Calculated properties

Task: estimate the hybrid DFT (HSE06) result for Cl₄Cu₄I₂KRb [Pm] (under biaxial strain of +4.5% in the (100) plane).
Answer: unit cell dimension a 7.054 Å, cell length b 5.699 Å, cell parameter along the c axis 9.443 Å, ρ 3.687 g/cm^3, average distance from each atom to its closest neighbor 2.564 Å and min. Cu–1NN distance 2.381 Å

Task: estimate the r²SCAN+D3(BJ) result for Se₃TeTi₂ [P6̄m2] (uniaxially strained by +2.4% along [0001]).
Answer: unit cell dimension a 3.532 Å, cell parameter along the c axis 26.39 Å, ρ 5.361 g/cm^3, average distance from each atom to its closest neighbor 2.624 Å, min. Te–1NN distance 2.746 Å and largest Te–ligand distance in the first coordination shell 2.746 Å

Q: What does rVV10 give for Hf₂S₅SeV [Cm] (at p = 2 GPa)?
A: The unit cell dimension a is 6.162 Å, the cell length b is 10.64 Å, the cell parameter along the c axis is 5.685 Å, the ρ is 5.769 g/cm^3, the average distance from each atom to its closest neighbor is 2.461 Å and the min. V–1NN distance is 2.416 Å.

Task: estimate the DFT (r2SCAN) result for ZnGa3 [P4/mmm] (+1% uniaxial strain along [110]).
Answer: unit cell dimension a 2.762 Å, cell parameter along the c axis 8.912 Å, ρ 6.705 g/cm^3, average distance from each atom to its closest neighbor 2.762 Å, min. Zn–1NN distance 2.762 Å and largest Zn–ligand distance in the first coordination shell 2.858 Å

Task: estimate the DFT (r2SCAN) result for AlCr₅GaMo [Pmm2].
Answer: unit cell dimension a 4.614 Å, cell length b 4.618 Å, cell parameter along the c axis 4.656 Å, ρ 7.577 g/cm^3, average distance from each atom to its closest neighbor 2.348 Å and min. Al–1NN distance 2.554 Å

Task: estimate the hybrid DFT (HSE06) result for Cd₆Hg₂S₇Se [P3m1] (under biaxial strain of +1% in the (112̄0) plane).
Answer: unit cell dimension a 4.220 Å, cell parameter along the c axis 27.62 Å, ρ 5.434 g/cm^3, average distance from each atom to its closest neighbor 2.570 Å, min. Cd–1NN distance 2.561 Å and largest Cd–ligand distance in the first coordination shell 2.627 Å

Q: What does DFT (PBEsol) give for CeLi₃Sb₂ [P3̄m1]?
A: The unit cell dimension a is 4.541 Å, the cell parameter along the c axis is 7.231 Å, the ρ is 5.201 g/cm^3, the average distance from each atom to its closest neighbor is 2.816 Å, the min. Li–1NN distance is 2.716 Å and the largest Li–ligand distance in the first coordination shell is 3.173 Å.

Task: estimate the DFT (PBEsol) result for AsBa₄La₄Sb₃ [Amm2].
Answer: unit cell dimension a 6.856 Å, cell length b 6.845 Å, cell parameter along the c axis 18.09 Å, ρ 6.045 g/cm^3 and average distance from each atom to its closest neighbor 3.339 Å

Q: What does DFT (r2SCAN) give for AgIr₂Rh₃ [P3m1] (uniaxially strained by -0.75% along [0001])?
A: The unit cell dimension a is 2.738 Å, the cell parameter along the c axis is 13.38 Å, the ρ is 15.31 g/cm^3, the average distance from each atom to its closest neighbor is 2.669 Å, the min. Rh–1NN distance is 2.649 Å and the largest Rh–ligand distance in the first coordination shell is 2.857 Å.

Q: What does DFT (r2SCAN) give for MoNO₂Sr [P4/mmm]?
A: The unit cell dimension a is 3.983 Å, the cell parameter along the c axis is 3.945 Å, the ρ is 6.092 g/cm^3 and the average distance from each atom to its closest neighbor is 2.146 Å.

Task: estimate the DFT (r2SCAN) result for SrCa3Hf4Sb8 [R-3m] (at 6 GPa).
Answer: unit cell dimension a 8.208 Å, cell parameter along the c axis 21.56 Å, ρ 7.509 g/cm^3, average distance from each atom to its closest neighbor 2.915 Å, min. Sr–1NN distance 3.108 Å and largest Sr–ligand distance in the first coordination shell 3.108 Å

Q: What does hybrid DFT (HSE06) give for Cd₂K₂SrTe₄ [C2/m] (under biaxial strain of -2.4% in the (010) plane)?
A: The unit cell dimension a is 17.17 Å, the cell length b is 4.683 Å, the cell parameter along the c axis is 8.522 Å, the ρ is 4.653 g/cm^3, the average distance from each atom to its closest neighbor is 3.048 Å and the min. Te–1NN distance is 2.760 Å.